Simulation summary

Crystal  Space group  Theory  Image contrast of the mask's dense lines [%]  Mask-induced best-focus difference between two pitches [nm]
La5Bi2O12  C2/m  Meep, on r²SCAN  100  13.4
Sc3Zn2Al  Cmmm  Meep, on r²SCAN+rVV10  91.7  8.7
B2 ruthenium aluminide  Pm-3m  Meep, on r²SCAN  99.8  15.8
LiTaNb2  Cmmm  Meep, on r²SCAN  91.4  11.4
ferric titanate (Fe2TiO5)  Cmc21  Meep, on r²SCAN with the gap of HSE06  99.9  8.8
Ti2CAs  P63/mmc  Meep, on r²SCAN  94.2  7.9
Ag8Zn2Ga  C2/m  Meep, on r²SCAN  95.5  12.4
Tm4ZrN5  I4/m  Meep, on r²SCAN  99.9  10.8
Mg4Ag3Sn  R-3m  Meep, on r²SCAN  95.1  20.0
diiron silicide (Fe2Si)  P-3m1  Meep, on r²SCAN  98.4  5.7
MgZrSb  I4/mmm  Meep, on r²SCAN  91.8  12.3
LiAg6Cd  P4/mmm  Meep, on r²SCAN  95.6  14.9
Ca7Pb3N2  Cmmm  Meep, on r²SCAN  94.3  15.3
TiV6Mo3  P21/m  Meep, on r²SCAN  91.6  15.7
Tb5AgTl4  P4/mmm  Meep, on r²SCAN  92.6  14.6
Ga4Sb3As  R3m  Meep, on r²SCAN+rVV10  91.7  14.3
Li5InSn  R3m  Meep, on r²SCAN+rVV10  94.5  19.1
hcp Pr  P63/mmc  Meep, on r²SCAN  95.2  17.7
Y6Ir2O  P21/c  Meep, on r²SCAN  95.3  8.2
LiTi3N4  Cmmm  Meep, on r²SCAN  98.9  6.7
CaGdPt4  F-43m  Meep, on r²SCAN  96.6  6.7
Heusler Rh2MnGe  Fm-3m  Meep, on r²SCAN  96.5  6.5
Ga2Sn3Bi2  Pnnm  Meep, on r²SCAN+rVV10  93.7  18.9
BiNiSe  P213  Meep, on r²SCAN  94.4  7.8
Mg3RhSn  Cmcm  Meep, on r²SCAN  93.2  14.8
Mn5B6  Cmmm  Meep, on r²SCAN  97.2  5.9
W3Fe3C  Fd-3m  Meep, on r²SCAN  93.8  7.1
SrMgIn2  Cmcm  Meep, on r²SCAN+rVV10  94.3  19.2
YAgSb  F-43m  Meep, on r²SCAN+rVV10  93.2  12.5
Fe8Al2Si  R-3m  Meep, on r²SCAN  96.8  5.7
BaPd2Al5  P4mm  Meep, on r²SCAN  94.3  14.2
Fe3Co4Ge  Im-3m  Meep, on r²SCAN  94.9  6.8